[DFT-PBEsol] orthorhombic Ru3Pt (Imm2), sheared by +4.5% between the [100] and [010] axes: density of electronic states g(E) within roughly 0.2 eV on either side of the Fermi level = 1.044 states/eV per atom, average Fermi velocity = 3.913 10⁵ m/s, total energy per atom referenced to zero strain = 10.48 meV/atom, shearing stress = 5.469 GPa